DFT results

crystal & space group & system & theory & remark & result \\
\hline
gas-phase reaction CH3CH(CH3)NCHCH3 → CH3CHNCHCH3 + CH3 & - & - & a collision-limit estimate on r2SCAN-D4//PBE0-D3(BJ) with Lindemann falloff & not checked against measurements & log10 of an upper bound on the rate constant in s⁻¹ (300 °C, in 100 Pa of N2) -5.7 \\
O vacancy with added F near the amorphous Al2O3/amorphous InGaZnO4 interface & - & 6.6 Å into the a-InGaZnO4 from interface 2 & HSE06 & one site in one model; a lower structure may be missing; not checked against measurements & binding energy (positive if bound) relative to interstitial F 6.3 Å into the amorphous InGaZnO4 (Fermi level at the VBM of amorphous InGaZnO4) -1.30 eV; binding energy (positive if bound) relative to interstitial F 6.3 Å into the amorphous InGaZnO4 (Fermi level at mid-gap of amorphous InGaZnO4) 1.33 eV \\
gas-phase dissociative ionization e⁻ + SiCl2(NMe2)2 → SiCl(NMe2)2⁺ + Cl + 2 e⁻ & - & - & PBE0-D3(BJ)//ωB97X-D3(BJ) & not checked against measurements & thermochemical threshold energy at 0 K 10.68 eV \\
clean ruthenium (0001) surface & - & reaction Ru(dmbd)(CO)3 → Ru(dmbd)(CO)2* + CO* (Ru(dmbd)(CO)3 = tricarbonyl(2,3-dimethylbutadiene)ruthenium) at a full inhibitor layer of (dimethylamino)trimethylsilane (bound by SiMe3(NMe2) → SiC5H14N* + ½ H2; 1.9 per nm²), less one molecule per cell,, cell footprint 1.57 nm², gas pressure set to 10 Pa & transition-state theory on optB88-vdW//r2SCAN+rVV10 & not checked against measurements; from a constrained structure, not a true saddle; with estimated vibrations & Arrhenius activation energy of the reaction from the adsorbed state (250 °C) 0.15 eV; log10 of the rate constant of the reaction from the adsorbed state in s⁻¹ (250 °C) 11.6; log10 of the reverse rate constant in s⁻¹ (250 °C) 8.5; log10 of the forward rate per site in s⁻¹, ignoring the reverse reaction (250 °C) 4.1 \\
neutral S atom interacting with a neutral Te atom in vacuum & - & different orbitals for different spins, lowest state found & scalar-relativistic r2SCAN & - & expectation value of S² (0.7 Å apart) 2.01; expectation value of S² (0.8 Å apart) 2.01; expectation value of S² (0.9 Å apart) 2.01; expectation value of S² (1 Å apart) 2.01; expectation value of S² (1.1 Å apart) 2.01; expectation value of S² (1.2 Å apart) 2.01 \\
zinc-blende SiGe & F-43m & interstitial Fe, an ordered alloy, charge 0, spin 1, about Td symmetry, nucleus: Fe with 4 Si at 2.41 to 2.42 Å and 6 Ge at 2.80 to 2.81 Å, part of the defect and with the most spin & r2SCAN on HSE06 geometries & transition-metal guests' couplings missed their lab check; the orbital term is left out, and may be large & isotropic ⁵⁷Fe hyperfine coupling a -13.6 MHz; axial ⁵⁷Fe hyperfine coupling b (A∥ = a + 2b) 0.00 MHz \\
gas-phase reaction SnCl2(py) → SnCl2 + pyridine & - & py: pyridine & CCSD(T)//PBE0-D3(BJ) & not checked against measurements & bond dissociation enthalpy at 298 K 97.5 kJ/mol \\
perovskite SrTiO3 with 1 La for Sr and 1 Al for Ti in 4 formula units & - & lowest arrangement found, (111) film at +2% biaxial strain, space group P1, pseudocubic axes a ≤ b ≤ c, single domain at 0 K and fixed strain & PBEsol & the same calculation in r2SCAN+rVV10 missed its lab check; functionals disagree on how polar it is; for one orientation of the dopants; the cell is polar, so this may be a frozen ferroelectric's response; omits the quantum motion that keeps real SrTiO3 non-polar & mean static permittivity 111; static permittivity normal to the film 95.5; static permittivity along a 143; static permittivity along b 93.2; static permittivity along c 97.9 \\
the Σ11 (77-1)/(-5-57)[1-10] asymmetric tilt grain boundary in diamond-cubic Si & - & - & r2SCAN & not checked against measurements; a lower structure may exist; may depend on the cell's size & work of separation to the crystal's plain, relaxed faces 2.67 J/m² \\
monoclinic hafnium oxide & - & F-for-O substitution (FO), q = -1, 3-fold coordinated O site, host O–Hf bond lengths 2.04–2.14 Å & r2SCAN & such values missed their lab check, which had only other elements; the frozen core may make Hf's shifts 10 to 20% too large & initial-state Hf 4f binding-energy shift from the perfect crystal (one atom 4.8 Å from the defect's centre) -0.55 eV; initial-state Hf 4f binding-energy shift from the perfect crystal (one atom 5.3 Å from the defect's centre) -0.78 eV \\
O2 interstitial in amorphous In-Ga oxide with a cation ratio of In:Ga = 1:1 & - & at a site beside a void where it rests at charge 0 as a triplet O2 molecule, with O bonded to In at 2.43 Å, and O bonded to In at 2.42 Å, Fermi level at the conduction band minimum, against O2 gas & DD-PBE0 & a learned potential made the glass; not checked against measurements, and a related check on crystals missed; without dispersion; one site in one model & formation energy (charge 0) 1.89 eV; formation energy (charge -1) 0.55 eV; formation energy (charge -2) 0.00 eV \\
alpha-quartz SiO2 & P3221 & As on O's site, net spin 1 μB at charge +2 and 0 μB at charge +1, in a metastable form at charge +2 & r2SCAN & the spin is unsure; a lower state was found; from an extrapolated curve; such barriers missed their lab check, and real ones can be far lower & Marcus capture barrier (hole capture at charge +1) 0.26 eV \\